Simulation summary

We ran GGA-PBEsol on PdNi<sub>2</sub>(001) surface (C2/c) (10.5 Å thick film) and found that its work function is 5.18 eV.
We ran GGA-PBE on anti-rutile Ti<sub>2</sub>N(100) surface (14.9 Å thick film) and found that its work function is 3.28 eV.
When ZrWC<sub>2</sub>(11-20) surface (P-6m2) (9.3 Å thick film) is calculated with GGA-PBE, the work function is 3.83 eV.
When the (001) surface of CoNi2Si6 (Immm) (17.0 Å film) is calculated with GGA-PBEsol, the work function is 4.84 eV.